First-principles data

| Compound | System | Theory | Remark | Result |
|---|---|---|---|---|
| H-Si(110) surface with each top Si atom singly terminated | etch step H2O2(g) → H2O (near the surface, with no covalent bond to it) + O (on the site's own Si and its neighbour Si), with the surface's Si-Si (the named bond) parted (the first reaction of H2O2 near the Si-Si chain bond of (*Si)(*SiH)Si(OH)2; once the site has reacted with 1 H2O), 1.25 nm² cell | r2SCAN+rVV10 | - | ZPE correction to the activation energy from the adsorbed state -0.07 eV; vibrational zero-point correction to the saddle-point energy relative to the infinitely separated reactants 0.01 eV; ΔZPE_ads (before reaction) 0.08 eV; ΔE_ZPE for forming the product from the separated reactants 0.04 eV |
| GaN(10-10) with each surface Ga terminated by one F and each surface N by one H | etch step *GaF + *N + HF(g) + HF(g) → *GaF-F + *N-H + HF(g) (HF splitting its H-F bond over GaF and N, with a second HF as the proton's relay), 0.99 nm² cell | r2SCAN+rVV10 | the molecule first splits at other atoms; the saddle covers only a later part of the step | ZPE correction to the activation energy from the adsorbed state 0.01 eV; vibrational zero-point correction to the saddle-point energy relative to the infinitely separated reactants 0.17 eV |